Y₃Au₂Ga in #123, +0.75% uniaxial strain along [100]; r2SCAN+SOC; density of states within about 0.2 eV of the Fermi level 0.524 states/eV per atom; energy relative to the unstrained cell 0.385 meV/atom; uniaxial stress, positive in tension 0.528 GPa
face-centered cubic Pd, +1.6% uniaxial strain along [111]; GW (G0W0@PBEsol); density of states within about 0.2 eV of the Fermi level 2.293 states/eV per atom; mean Fermi velocity 2.959 10⁵ m/s
Au₄CuAl in #65; HSE06 hybrid DFT; density of states within about 0.2 eV of the Fermi level 0.247 states/eV per atom
YHfPt4Al2 in P-6m2; WC; density of states within about 0.2 eV of the Fermi level 0.537 states/eV per atom